Computed values

## C7H7BrOS (P212121)
r2SCAN+rVV10 shifted to the HSE06 gap results
zero-frequency electronic refractive index: 1.77
ε_∞: 3.14
refractive index at 589 nm: 1.82
optical birefringence (λ → ∞): 0.351
birefringence value (Δn) at λ = 589 nm: 0.394
Abbe's number: 25

## LaCoH6 (R-3m)
r2SCAN shifted to the HSE06 gap results
zero-frequency electronic refractive index: 2.38
ε_∞: 5.68
refractive index at 589 nm: 2.50
optical birefringence (λ → ∞): 0.030
birefringence value (Δn) at λ = 589 nm: 0.040
Abbe's number: 16